Simulation summary

Calculations on Cs3NpCl8 [Cc, #9] with r2SCAN+U yield a magnetisation of 0.056 T.

With r2SCAN+U, we obtain for AlCrF6 [R-3] a magnetisation of 0.39 T.

With r²SCAN, we obtain for VFe2Pd6 [C2/m] a magnetisation of 0.48 T and a spin polarisation at Fermi level of -63 %.

Calculations on NbFe2 [Fd-3m] with r²SCAN yield a magnetisation of 1.26 T and a spin polarisation at Fermi level of 47 %.

With r²SCAN, we obtain for Ba3O2(AsO4) [Cmc21] a magnetisation of 0.059 T.

Calculations on GdFe2Ge2 [I4/mmm, #139] with r²SCAN yield a magnetisation of 1.71 T and a spin polarisation at Fermi level of -5 %.

With r2SCAN+U+rVV10, we obtain for KMn5Br12 [C2/m, #12] a magnetisation of 0.55 T and a spin polarisation at Fermi level of 100 %.

With r²SCAN, we obtain for La4Sn2Sb [I-42d, #122] a magnetisation of 0.035 T and a spin polarisation at Fermi level of 29 %.

With r²SCAN, we obtain for Ba4Au [I41/amd] a magnetisation of 0.022 T and a spin polarisation at Fermi level of -17 %.

With r²SCAN, we obtain for YScNpO6 [P-31c] a magnetisation of 0.094 T.

With r2SCAN+rVV10, we obtain for C9H6CoN6O2 [C2/m, #12] a magnetisation of 0.14 T.

With r2SCAN+rVV10, we obtain for PbPuBr6 [C2/m] a magnetisation of 0.16 T.